monoclinic SnIn6P4As2Sb (space group C2) (middle dopant pair) was studied in DFT (PBEsol), where its computed gap between filled and empty levels equals 0.000 eV.

The (100) surface plane of orthorhombic AlCuCa (space group Pnma) (d_slab = 14.0 Å) was studied in hybrid DFT (HSE06), where its computed band gap equals 0.00 eV.